{"compound": "Cd4TeS3", "space_group": "P-43m", "system": "+2.4% uniaxial strain along [111], other dimensions held", "method": "PBE+D3(BJ)", "calculated smallest direct gap [eV]": 0.664}
{"compound": "K2Be2AsP", "space_group": "P-6m2", "method": "DFT-PBEsol", "calculated smallest direct gap [eV]": 0.944}
{"compound": "Zn2SSe", "space_group": "P3m1", "system": "-3% biaxial strain in the (0001) plane", "method": "PBE+D3", "calculated smallest direct gap [eV]": 1.341}
{"compound": "Mo2SeTe3", "space_group": "P3m1", "system": "under biaxial strain of -1.2% in the (0001) plane", "method": "DFT (LDA)", "calculated smallest direct gap [eV]": 0.936}